| formula | symmetry | method | result |
|---|---|---|---|
| NiAgAl | I4mm, #107 | GGA-PBEsol | resistivity times mean free path, ρλ (mean over directions) 8.819 10⁻¹⁶ Ω m²; resistivity times mean free path, ρλ (in the basal plane) 7.834 10⁻¹⁶ Ω m²; resistivity times mean free path, ρλ (along c) 11.78 10⁻¹⁶ Ω m²; Poisson's ratio (Hill average) 0.349 |
| CsCl-type MgY | - | r²SCAN | density of states within about 0.2 eV of the Fermi level 1.120 states/eV per atom; mean Fermi velocity 3.434 10⁵ m/s; Drude plasma energy (mean over directions) 4.188 eV; resistivity times mean free path, ρλ (mean over directions) 11.61 10⁻¹⁶ Ω m² |